First-principles data

Formula & Space group & System & Method & Remark & Result \\
\hline
rutile VO$_{2}$ & P4$_{2}$/mnm & $\mathrm{Y_{V}}$, site fraction 1/8 & r²SCAN & - & substitution energy E$_{sub}$ -1.58 eV \\
Mo$_{3}$Co$_{3}$Al$_{2}$ & R32 & $\mathrm{Zn_{Al}}$, site fraction 1/8 & r²SCAN & - & substitution energy E$_{sub}$ 0.78 eV \\
Hg$_{2}$Zn$_{4}$STe$_{5}$ & P1 & $\mathrm{In_{Zn}}$ (site 4 of 4), site fraction 1/12 & HSE & doubtful: it includes the strain energy of another functional's geometry & substitution energy E$_{sub}$ 1.13 eV \\
Au$_{3}$Ag$_{2}$ & I4/mmm & (110) surface, 4.0 Å thick film & PET-OMat-S (machine-learned potential) & - & surface energy σ 0.88 J/m^2 \\
BaCa$_{2}$LaAg$_{4}$ & R$\bar{3}$m & $\mathrm{K_{Ba}}$, site fraction 1/4 & PET-OMat-S (machine-learned potential) & - & substitution energy E$_{sub}$ 0.88 eV \\
CuGa$_{2}$Te$_{4}$ & - & (101) film, around 10 Å in thickness, indices relative to the ordered structure's axes, outermost Te exchanged for Se & GGA-PBEsol & - & WF 5.33 eV \\
Ba$_{2}$Cu$_{3}$O$_{5}$ & Immm & - & DFT-LDA & doubtful: it includes the strain energy of another functional's geometry & formation energy per atom -1.74 eV atom⁻¹ \\
BaCa$_{3}$Zn$_{2}$N$_{2}$Sb$_{2}$ & Pm & - & r²SCAN & - & formation energy per atom -0.92 eV atom⁻¹ \\